With HISS, we obtain for the V_S + 2F defect close to the a-HfO2/1L-WS2 interface (within 1L WS2, 1.5 Å away from interface no. 1) (remark: one site in one model; one charge is only metastable; a nearby site is lower; a lower state of another sort isn't counted; includes a wider rearrangement of the stack; the same calculation in HSE06 missed its lab check) an energy separation from the monolayer WS2 VBM up to the (-2/-3) transition level of 2.51 eV.